Simulation summary

isolated Ir adatom at the B-type step (triangular microfacet) on Zr(0001); RPBE (remark: the program warned about an electronic state; the slab's magnetism may be an artefact); energy change for attachment to the step from the lower terrace, relative to the terrace site -0.396 eV
an O vacancy near the interface of amorphous Al2O3 on SnO(001), 1.5 Å into the amorphous Al2O3 from interface 2, at a site bonded to 3 Al; HISS (remark: one site in one model; one charge is only metastable; the same calculation in HSE06 missed its lab check); +1/0 CTL relative to the SnO VBM -0.28 eV
diamond(111):H, reaction SiH3(g) + H* → SiH4(g) (abstraction by a radical) at a surface C atom, 0.88 nm² cell; HSE06-D3(BJ)//r²SCAN+rVV10 with a CCSD(T) cluster correction (remark: not checked against measurements); precursor-state adsorption energy before reaction (negative = bound) -0.20 eV; reaction energy from separated reactants to separated products 0.50 eV; ΔE_rxn from the separated reactants to the adsorbed products, prior to desorption 0.34 eV; desorption energy of the volatile product 0.16 eV
Mg-doped zinc-blende ZnS (16.7% of cations replaced), stress-free, one quasi-random Zn40Mg8S48 cell; r2SCAN (remark: not checked against measurements); a-axis lattice constant 5.435 Å
gaseous Cr(CO)4(PH3), name: tetracarbonyl(phosphine)chromium; ωB97M-V//ωB97X-D3(BJ); C 2p character of the excess-electron orbital in the relaxed anion 34 %; Cr 3d character of the excess-electron orbital in the relaxed anion 33 %; O 2p character of the excess-electron orbital in the relaxed anion 15 %; fraction of the relaxed anion's excess-electron orbital outside the occupied free-atom shells 6 %; r_rms of the extra electron's orbital in the relaxed anion 2.0 Å
a single Mn adatom on Mo(110) under 3% of biaxial tension; RPBE (remark: not checked against measurements); lowest hopping diffusion barrier 0.250 eV
Zn2SnO4 (P4122), with 12.5% of Zn replaced by Zr (3.1 × 10^21 cm^-3), periodic array of neutral dopants, site beside 4 O, at the undoped r2SCAN lattice, site symmetry 1, no spin-orbit coupling; TASK on r²SCAN geometries (remark: not checked against measurements; the host is distorted throughout the cell; another form is close in energy, and other methods may prefer it); ΔE on doping of the lowest split VBM level -0.222 eV; spectral weight of the lowest sublevel of the split valence band edge 15 %; change in energy with doping of the next-to-lowest level arising from valence band edge splitting -0.049 eV; second-lowest-sublevel spectral weight of the split valence band edge Ev 24 %; doping-induced shift of the third-lowest level into which the valence band edge splits 0.024 eV; spectral weight of the third-lowest level into which the valence band edge splits 24 %
gallium zinc oxide (amorphous, 1 Ga per 5 Zn), 11 O atoms (those within 4 Å of the defect) at an O vacancy holding one H (charge +1; as H on metal; the missing O was bonded to 1 Ga and 3 Zn; nearest metals Ga at 1.8 Å, Zn at 2.0 Å, Zn at 2.5 Å, Zn at 2.7 Å and Ga at 3.2 Å); r2SCAN (remark: not checked against measurements; a learned potential made the glass; without the cell's charged background, about 0.2 eV higher per unit of positive charge); mean O 1s ΔBE (initial state, same atoms, defective minus defect-free) 0.15 eV
bixbyite In2O3 [Ia-3], sodium replacing indium (Na_In), charge -2, S6 symmetry, local vibrational mode: the only one, 2-fold degenerate, in a phonon gap; PBEsol at r²SCAN's lattice (remark: its lab check passed, but had no case like this; may lie within the host's longitudinal optical band); harmonic wavenumber 262 cm⁻¹
2H-WS2 [P63/mmc], carbon replacing sulfur (C_S), 2H polytype, at the measured lattice, charge -1, C3v symmetry, local vibrational mode: the highest of 2, 2-fold degenerate; r2SCAN; harmonic wavenumber 632 cm⁻¹; harmonic frequency from the reduced set of displacements used to compare functionals 635 cm⁻¹; harmonic frequency with ¹³C substituted for ¹²C at the defect C atom 608 cm⁻¹
silicon nitride wet-etch step in which water, aided by H3PO4, cleaves the Si–N bond of Si(NH2)2-NH in the ring cluster model Si(NH2)2NH(SiH2NH)3 in aqueous solution, 3 further explicit waters, etchant at 1 mol/L, associative path; ωB97M-V/SMD//B3LYP-D4 (remark: this method missed its lab check); Gibbs energy ΔG at 25 °C of the third intermediate (an adduct) referenced to infinitely separated reactants -17.9 kJ/mol; free energy ΔG of the fourth reaction intermediate referenced to infinitely separated reactants (adduct, 25 °C) -26.3 kJ/mol; ΔG of TS5 (Si–O cleavage) vs. separated reactants at 25 °C 3.6 kJ/mol; G(fifth intermediate, adduct) − G(separated reactants) at 25 °C -52.1 kJ/mol; free energy of the sixth TS referenced to infinitely separated reactants (H transfer) at 25 °C -24.2 kJ/mol; INT6 adduct free energy at 25 °C referenced to infinitely separated reactants -30.7 kJ/mol
reaction H2* → 2 H* on Al-terminated Al3Ta(110) precovered with 2.9 I per nm², 1.4 nm² cell; harmonic transition-state theory on optB88-vdW//rev-vdW-DF2 (remark: the same calculation in rev-vdW-DF2 missed its lab check on clean surfaces' barriers; the saddle is mainly another motion than the bond's breaking); log10(kf/s⁻¹) at 200 °C 2.8; log10(kf/s⁻¹) at 300 °C 4.1; log10(kf/s⁻¹) at 400 °C 5.1; log10 of the reverse reaction rate per site in s⁻¹ at unit coverages and 300 °C 2.0; log10 of the reactive sticking coefficient at 300 °C, neglecting site blocking by the layer -7.4
clean Pd(111) surface, Cl atom (bonded to 3 Pd of the surface) of the adsorbed product of the step WCl5 → WCl4* + Cl*, coverage 0.95 per nm²; r²SCAN ΔSCF on r²SCAN+rVV10 geometries (remark: not checked against measurements; the product may have lower forms); Cl 2p3/2 BE shift (after adding the work function of the surface without adsorbates, reference: Cl attached to H in HCl vapor) -4.15 eV; Cl 2p3/2 BE shift, initial-state part (adsorbate-free surface WF added, reference: Cl bonded to H in gas-phase HCl) 0.60 eV; Cl 2p3/2 BE shift due to final-state effects, referenced to Cl bound to H in HCl vapor (WF of the adsorbate-free surface added to the BE) -4.75 eV
wurtzite GaN with Zn on 8.33% of the cation sites and Zr on 8.33% of the cation sites, (0001) film at +2% biaxial strain, one quasi-random Ga40Zn4Zr4N48 cell, single domain; r²SCAN+rVV10 (remark: this method missed its lab check); d33,f along the film normal 5.01 pm/V
clean Ru(0001) surface, band of the in-plane vibration of H bonded to three Ru (the higher in wavenumber of 2 such; one mode per cell) at the reacting site after the step OMe* → H2C=O* + H* (earlier: OMe is adsorbed alone), 1.0 nm² cell; PBEsol (remark: not checked against measurements; the product may have lower forms); IR intensity per cell with the field normal to the surface 0.2 km/mol
hexagonal La2O3, nickel replacing lanthanum (Ni_La), charge +1, spin 2, about Cs symmetry, nucleus: O with 1 Ni at 1.93 Å and 3 La at 2.35 Å, 1.93 Å from the atom with the most spin; PBEsol on HSE06 geometries (remark: a lower, rearranged state exists); Fermi contact hyperfine coupling a_iso of ¹⁷O -10.8 MHz; anisotropic ¹⁷O hyperfine coupling constant b (A∥ = a + 2b) -6.89 MHz; e²qQ/h for ¹⁷O -4.66 MHz; atomic spin population (Voronoi partitioning) 0.241 electrons
Si0.5Ge0.5(100)-(2×1) with the dangling bond of every dimer atom saturated by one H, N atom (in NH2; bonded to 2 H, and to Si of the surface) of reacted NH (turned into NH2 (with H from the slab, on Si)), coverage 0.82 per nm²; r²SCAN on r²SCAN+rVV10 geometries (remark: one random arrangement of the alloy; other products may be lower); ground-state QTAIM charge of N -1.63 e; atoms-in-molecules (AIM) charge on N with the core vacancy present and its charge counted -1.38 e; Bader electrons gained by the adsorbate upon core-hole creation (overestimates the charge transfer) 0.24
diamond cubic Si [Fd-3m], Ge on Si's site next to interstitial Cu, charge 0, spin 1/2, about C2v symmetry; HSE06 (remark: probably depends on the cell's size); spin population summed over all Cu atoms 0.10 electrons; spin population summed over all Ge atoms 0.01 electrons; spin population summed over all Si atoms 0.89 electrons
alpha-Al2O3 [R-3c], chlorine–silicon complex (Cl_O–Si_Al), charge -1, spin 1/2, about C1 symmetry, nucleus: O with 3 Al at 1.82 to 1.88 Å and 1 Si at 2.03 Å, 2.03 Å from the atom with the most spin; r²SCAN on HSE06 geometries; e²qQ/h for ¹⁷O -1.94 MHz; atomic spin population (Voronoi partitioning) 0.058 electrons
cubic Al3Sc [Pm-3m], L12 structure, in shear on (111) along [-1-12], other stresses relaxed; r2SCAN (remark: past the first instability in r2SCAN); minimum eigenvalue of the acoustic tensor at 21% shear strain 25.1 GPa; minimum eigenvalue of the acoustic tensor at 24.5% shear strain 17.2 GPa; minimum eigenvalue of the acoustic tensor at 28% shear strain 9.6 GPa
monoclinic ZrO2 [P21/c], carbon–nitrogen complex (C_O–N_O), charge +2, spin 1/2, on the O site with 3 Zr at a mean 2.09 Å and the O site with 3 Zr at a mean 2.09 Å, about C1 symmetry, nucleus: N with 1 C at 1.23 Å and 3 Zr at 2.28 to 2.66 Å, part of the defect, 1.23 Å from the atom with the most spin; r²SCAN on HSE06 geometries (remark: in a test radical the isotropic part was over 25% off the all-electron value); ¹⁴N isotropic hyperfine coupling constant 4.50 MHz; axial part b of the ¹⁴N hyperfine interaction (A∥ = a_iso + 2b) 9.29 MHz
SiO2/Si(001) (model 3), Si atom (bonded to 1 H at 1.69 Å and 4 Si at 2.34 to 2.49 Å; bonded to the added H; 7.8 Å into the Si from the other interface) at interstitial H (charge -1; 8.9 Å into the Si from the interface) in a stack; r²SCAN ΔSCF on HSE06 geometries (remark: atoms' shifts narrowly missed their lab check; one small model of the interface; the frozen core made Si's shifts 12% too large in test molecules); Si 2p CLS vs. the same atom with the defect absent -0.44 eV
first transition state in the aqueous oxidation of the Ge-H bond of GeH(GeH3)(OH)-H (a cluster model of germanium) by H2O2, 3 further explicit waters, etchant at 1 mol/L, multistep oxidation; at this point: Ge-O forms and 2 H transfers; B3LYP-D4/C-PCM; distance between the central Ge and the leaving H 1.542 Å; imaginary frequency (absolute value) 181 cm⁻¹; internuclear distance of the nascent Ge–O bond 2.162 Å; angle between the forming bond and the leaving-group bond 86 °
2H-WSe2 [P63/mmc], Cl on Se's site next to interstitial H, 2H polytype, at the measured lattice, charge -1, Cs symmetry, local vibrational mode: the 3rd highest of 3; r2SCAN; harmonic wavenumber 821 cm⁻¹; harmonic LVM frequency ω after D-for-H substitution at the defect 585 cm⁻¹
Si on Ga's site with added H near the interface of Al2O3 on GaN(0001), 0.9 Å into the GaN from interface 1, the Ga face, (0001), of GaN against Al2O3; r2SCAN (remark: one site in one model; one charge is only metastable; the passivant doesn't stay bonded at the defect; the same calculation in HSE06 missed its lab check); +2/+1 CTL relative to the GaN VBM 3.51 eV
Ge(111) with a monolayer of H (one on each outermost Ge atom), etch step (*Ge)SiBr3 + HF(g) + H2O(g) → *GeH + H2O(g) + SiBr3F(g) (HF breaking the last Si-Ge back bond, with H2O as the proton's relay), 1.25 nm² cell; r²SCAN+rVV10 (remark: its k-points omit Γ, so the gap may be too wide); energy of the highest occupied state of the initial slab, referenced to vacuum -4.96 eV; vacuum-referenced lowest unoccupied eigenvalue of the slab prior to the step -3.47 eV; highest occupied energy level of the slab relative to vacuum after the reaction step and removal of any gaseous product -4.69 eV; slab LUMO energy vs. vacuum after reaction, with any gas-phase product removed -3.20 eV
single interstitial Na atom in a-HfSiO4, charge +1, Fermi level at mid-gap, mean over cells' lowest sites; PBEsol on r²SCAN geometries (remark: not checked against measurements; a learned potential made the glass; the glass settled further in some cells); heat of solution relative to bulk Na -2.43 eV; E_sol (ref. free Na atom) -3.59 eV
a-In–Ga–Zn–O with cation ratio In:Ga:Zn = 2:1:2, O atom (bonded to 2 Ga and 1 Zn; 2.15 Å from the defect) at an O vacancy holding two H (charge +2; as one H on metal and a hydroxyl; the missing O was bonded to 3 In and 1 Zn; nearest metals Zn at 1.9 Å, In at 2.1 Å, In at 2.2 Å, Ga at 3.7 Å and In at 3.8 Å); LAK on r²SCAN geometries (remark: such values missed their lab check; a learned potential made the glass); ¹⁷O quadrupolar coupling constant C_Q 3.33 MHz
O dangling bond (backed by one Si) near the interface of SiO2 on the polar faces of 4H-SiC, 3.3 Å into the amorphous SiO2 from interface 1, the Si face, (0001), of 4H-SiC against SiO2, total charge +1, reaction: among the atoms of O-H + H on an anion, a step that breaks Si-C, O-H and O-H and forms C-H and O-H; r²SCAN + transition-state theory with a kT/h prefactor (remark: one path at one site in one model; a more direct path may be much lower; an end point may not be fully relaxed; more than one step, with one saddle converged; the path dips below its end; the same calculation in HSE06 missed its lab check); log10(k_rev/s⁻¹) with zero-point energy correction at 125 °C -15.1; log10(k_rev/s⁻¹) with zero-point energy correction at 400 °C -3.4
a-In–Ga–Zn–O with cation ratio In:Ga:Zn = 2:3:1, 12 Zn atoms, defect-free, quenched sample 6; r2SCAN (remark: not checked against measurements; a learned potential made the glass); initial-state contribution to the zinc 1s binding-energy shift, averaged over the 9 atoms bonded to 4 O and referenced to the average of all zinc atoms -0.01 eV
CuCl(110), reaction Cu* + Cl* + 2 pyridine(g) → Cu vacancy + CuCl(py)2(g) (py = pyridine) at a top Cu atom (originally bonded to 3 Cl), 1.60 nm² cell; RPBE//r²SCAN+rVV10 (remark: not checked against measurements; the whole slab distorted, so it may not be the real surface); ΔE_rxn per atom removed (overall reaction) -0.18 eV
ordered Hf0.5Zr0.5O2 [Pc], fluorine–nitrogen complex (F_O–N_O), polar orthorhombic phase, Hf and Zr in alternate (001) planes, charge -1, spin 1/2, on the O site with 1 Hf and 2 Zr at a mean 2.11 Å and the O site with 2 Hf and 2 Zr at a mean 2.19 Å, about C1 symmetry, nucleus: Zr with 7 O at 2.08 to 2.21 Å, 3.31 Å from the atom with the most spin; HSE06 (remark: hardly checked against measurements for such a metal; the orbital term is left out, and may be large; the isotropic part lacks core polarization); ⁹¹Zr dipolar hyperfine term T (A∥ = a_iso + 2T) -3.43 MHz